First-principles data

The (011̄5) face of ordered LaTe₀.₇₅S₀.₂₅ (R3̄m) was studied in r²SCAN, where its surface energy equals 0.6 J/m2.
Within r²SCAN, V2Mn4Al3 (P-3m1) is found to have a density of 5.34 g/cm³, an energy above competing phases of 15 meV/atom, a cohesive energy of 4.00 eV/atom and a states at Fermi level of 0.44 per eV per atom.